2×1-reconstructed Si(001), otherwise H-terminated, reaction SiH2Cl* + H* → SiH2* + HCl(g) (elimination from an adsorbed fragment; the group's Cl leaves with the other site's H, and its Si atom bonds to that site) at neighbouring atoms of two dimers in one row (Si-SiH2Cl and Si-H), periodic surface cell, 2.36 nm² / transition-state theory on rev-vdW-DF2//r²SCAN+rVV10 (remark: not checked against measurements) / log10[k(400 °C)/s⁻¹], starting from the first state of the path: -6.1 / log10[k(600 °C)/s⁻¹], starting from the first state of the path: -1.6 / log10[k(800 °C)/s⁻¹], starting from the first state of the path: 1.2 / log10[k(1000 °C)/s⁻¹], starting from the first state of the path: 3.1
otherwise clean Si(001)-(2×1) with all first-layer atoms being Ge, reaction GeH3* → GeH2* + H* (decomposition of an adsorbed fragment; the group's H moves to a surface Ge atom that is three or more bonds from its site, and its Ge atom bonds to a surface Ge atom that is two bonds from its site) at the two atoms of one dimer (Ge-GeH3 and Ge-H), periodic surface cell, 2.36 nm² / transition-state theory on RPBE//r²SCAN+rVV10 (remark: r2SCAN+rVV10 missed its lab check on barriers; a state with two lone dangling bonds may have a lower, spin-polarized form) / log10 k (k in s⁻¹) at 400 °C: 2.6 / log10 k (k in s⁻¹) at 600 °C: 4.7 / log10 k (k in s⁻¹) at 800 °C: 6.1 / log10 k (k in s⁻¹) at 1000 °C: 7.0
β-phase Si$_3$N$_4$ (0001) surface functionalized with NH$_2$ at 6.0 groups/nm² and NH at 6.0 groups/nm², etch step (*N)2(*NH)HfF + HF(g) + H2O(g) → (*N)2HfF2···*NH2 + H2O(g) (HF adding across the Hf-N back bond (to *NH), with H2O as the proton's relay; Hf in place of the reacting Si atom; the site also has a dative bond to *NH), supercell cross-section 1.50 nm² / transition-state theory on HSE06-D3(BJ)//r²SCAN+rVV10 with a ωB97M-V cluster correction (remark: r2SCAN+rVV10 missed its lab check on barriers) / log₁₀ of the surface reaction rate constant k (s⁻¹) from the adsorbed state at 25 °C: 5.2 / log₁₀ of the surface reaction rate constant k (s⁻¹) from the adsorbed state at 250 °C: 8.7 / log₁₀ of the surface reaction rate constant k (s⁻¹) from the adsorbed state at 600 °C: 10.5
OH-terminated amorphous SiO$_2$ (4.1 OH nm⁻²), etch step (*O)3SiF + HF(g) + iPrOH(g) → (*O)2SiF2 + *OH + CH3(CH(CH3)(OH))(g) (HF breaking the Si-O back bond, with iPrOH as the proton's relay), Si center, neighbors before reaction F (1.58 Å), O (1.60 Å), O (1.61 Å) and O (1.63 Å), scission of the 1.61 Å bond, 1.45 nm² cell / transition-state theory on HSE06-D3(BJ)//r²SCAN+rVV10 with a ωB97M-V cluster correction (remark: r2SCAN+rVV10 missed its lab check on barriers; one patch of a glass that a learned potential made; one site of one small amorphous model; the reference surface relaxed to a lower form; the surface is metastable, as it has a lower form) / log₁₀ of the surface reaction rate constant k (s⁻¹) from the adsorbed state at 25 °C: -2.7 / log₁₀ of the surface reaction rate constant k (s⁻¹) from the adsorbed state at 250 °C: 3.6 / log₁₀ of the surface reaction rate constant k (s⁻¹) from the adsorbed state at 600 °C: 7.0
otherwise adsorbate-free GaN(11-20) surface, reaction NH2* → NH* + H* (decomposition of an adsorbed fragment; the group's H moves to a surface N atom that is three or more bonds from its site, and its N atom bonds to a surface Ga atom that is two bonds from its site) at two bonded surface atoms (Ga-NH2 and N-H), periodic surface cell, 1.14 nm² / transition-state theory on r²SCAN+rVV10 (remark: this method missed its lab check on barriers) / log10 k (k in s⁻¹) at 700 °C: 4.1 / log10 k (k in s⁻¹) at 900 °C: 5.5 / log10 k (k in s⁻¹) at 1100 °C: 6.6
H-covered Ge(001)-2×1, with one B atom as the first atom's partner in its dimer, reaction H* + H* → H2(g) (recombinative desorption) at neighbouring atoms of two dimers in one row (Ge-H and Ge-H), no H on B, 2.56 nm² cell / transition-state theory on rev-vdW-DF2//r²SCAN+rVV10 (remark: r2SCAN+rVV10 missed its lab check on barriers) / log10 k (k in s⁻¹) at 300 °C: 2.5 / log10 k (k in s⁻¹) at 400 °C: 4.1 / log10 k (k in s⁻¹) at 500 °C: 5.3
hydrogen-covered silicon (001)-2×1 surface with a single subsurface gallium atom immediately under the reacting site, reaction H* + H* → H2(g) (recombinative desorption) at the two atoms of one dimer (Si-H and Si-H), periodic surface cell, 2.36 nm² / transition-state theory on r²SCAN+rVV10 (remark: this method missed its lab check on barriers) / log10 k (k in s⁻¹) at 400 °C: -1.3 / log10 k (k in s⁻¹) at 600 °C: 2.0 / log10 k (k in s⁻¹) at 800 °C: 4.1 / log10 k (k in s⁻¹) at 1000 °C: 5.6
pristine Ir(111) surface, reaction F* + SiF3* → SiF4 (ligand's removal by a reducing agent's fragment; following SiF4 → SiF3* + F*; the grafted Si is bonded to one Ir of the surface), periodic surface cell, 1.02 nm² / transition-state theory on RPBE//r²SCAN+rVV10 (remark: not checked against measurements) / log10 k (k in s⁻¹) at 100 °C: 6.7 / log10 k (k in s⁻¹) at 200 °C: 7.9 / log10 k (k in s⁻¹) at 300 °C: 8.7 / log10 k (k in s⁻¹) at 400 °C: 9.3
pristine Mo(110) surface, reaction TiCl3* → TiCl2* + Cl* (further dissociation; following TiCl4 → TiCl3* + Cl*; the grafted Ti is bonded to three Mo of the surface), periodic surface cell, 1.12 nm² / transition-state theory on r²SCAN+rVV10 (remark: not checked against measurements) / log10 k (k in s⁻¹) at 100 °C: 11.5 / log10 k (k in s⁻¹) at 200 °C: 11.6 / log10 k (k in s⁻¹) at 300 °C: 11.7 / log10 k (k in s⁻¹) at 400 °C: 11.8
4H-SiC(0001), with one OH on each top Si atom, reaction O-H* + Hf(NMe2)4 → O-Hf(NMe2)3* + HNMe2 (first ligand exchange), periodic surface cell, 0.98 nm² / transition-state theory on HSE06-D3(BJ)//r²SCAN+rVV10 (remark: r2SCAN+rVV10 missed its lab check on barriers; a barrierless path may exist; a lower path may exist; on the hexagonally stacked one of this polytype's two terraces) / log10 k (s⁻¹) for barrier crossing from the adsorbed state, 100 °C: 10.8 / log10 k (s⁻¹) for barrier crossing from the adsorbed state, 200 °C: 11.2 / log10 k (s⁻¹) for barrier crossing from the adsorbed state, 300 °C: 11.5 / log10 k (s⁻¹) for barrier crossing from the adsorbed state, 400 °C: 11.7
otherwise clean InP(001)-2×4 with mixed dimers, reaction C2H5* → H* + C2H4(g) (β-hydride elimination; the group's β H atom goes to a surface P atom that is bonded to its site) at the two atoms of one dimer (In-C2H5 and bare P), 2.77 nm² cell / transition-state theory on rev-vdW-DF2//r²SCAN+rVV10 (remark: not checked against measurements) / log10 k (k in s⁻¹) at 400 °C: 5.4 / log10 k (k in s⁻¹) at 550 °C: 6.6 / log10 k (k in s⁻¹) at 700 °C: 7.5
hydrogen-covered silicon (001)-2×1 surface with a single subsurface phosphorus atom immediately under the reacting site, reaction H* + H* → H2(g) (recombinative desorption) at neighbouring atoms of two dimers in one row (Si-H and Si-H), periodic surface cell, 2.36 nm² / transition-state theory on rev-vdW-DF2//r²SCAN+rVV10 (remark: r2SCAN+rVV10 missed its lab check on barriers) / log10 k (k in s⁻¹) at 400 °C: 2.7 / log10 k (k in s⁻¹) at 600 °C: 5.2 / log10 k (k in s⁻¹) at 800 °C: 6.8 / log10 k (k in s⁻¹) at 1000 °C: 7.9
otherwise clean GaP(001)-2×4 with mixed dimers, reaction H* + H* → H2(g) (recombinative desorption) at the two atoms of one dimer (Ga-H and P-H), 2.36 nm² cell / transition-state theory on ωB97M-V//r²SCAN+rVV10 (remark: r2SCAN+rVV10 missed its lab check on barriers; a higher saddle may lie on the way; the surface rearranged as it relaxed) / log10 k (k in s⁻¹) at 400 °C: 1.3 / log10 k (k in s⁻¹) at 550 °C: 3.5 / log10 k (k in s⁻¹) at 700 °C: 5.0
clean Ge(001) 2×1, reaction BH3(g) → BH2* + H* (dissociative adsorption) at neighbouring atoms of two dimers in one row (bare Ge and bare Ge), periodic surface cell, 2.56 nm² / transition-state theory on RPBE//r²SCAN+rVV10 (remark: r2SCAN+rVV10 missed its lab check on barriers) / log10 k (s⁻¹) for barrier crossing from the adsorbed state, 300 °C: 7.7 / log10 k (s⁻¹) for barrier crossing from the adsorbed state, 400 °C: 8.5 / log10 k (s⁻¹) for barrier crossing from the adsorbed state, 500 °C: 9.1
hydroxylated α-Al$_2$O$_3$ substrate, (0001) face, bridging OH site density 15.3 nm⁻², reaction O-HfCl3* + H2O → O-HfCl2(OH)* + HCl (co-reactant's ligand exchange; following O-H* + HfCl4 → O-HfCl3* + HCl; the grafted Hf is bonded to one O and two OH of the surface), periodic surface cell, 1.37 nm² / transition-state theory on ωB97M-V//r²SCAN+rVV10 (remark: r2SCAN+rVV10 missed its lab check on barriers; the products lie above the transition state) / log10 k (s⁻¹) for barrier crossing from the adsorbed state, 300 °C: 8.2 / log10 k (s⁻¹) for barrier crossing from the adsorbed state, 400 °C: 9.0